rev-vdW-DF2 gives SiF on Si-terminated C54 TiSi2(111) with 8.8 preadsorbed Si atoms per nm² (1.36 nm² surface supercell) a nearest-neighbour distance from adsorbate Si to surface Si of 2.44 Å, a minimum bond length from adsorbed-species silicon to surface titanium of 2.89 Å and a F-Si bond length of the adsorbed species of 1.62 Å.
rev-vdW-DF2 gives SiI3N(CH3)2 adsorbed on Mo/Si-terminated tetragonal MoSi2(110) a nearest-neighbour distance from adsorbate Si to surface Si of 2.60 Å, a minimum bond length from adsorbed-species iodine to surface molybdenum of 2.82 Å, a C-N bond length of the adsorbed species of 1.46 Å, a N-Si bond length of the adsorbed species of 1.75 Å and a longest silicon-iodine bond length in the adsorbate of 2.94 Å.